First-principles data

GeSi3 (C2, no. 5)
functional: MACE-MPA-0 (machine-learned potential)
volume per atom: 19 Å³/atom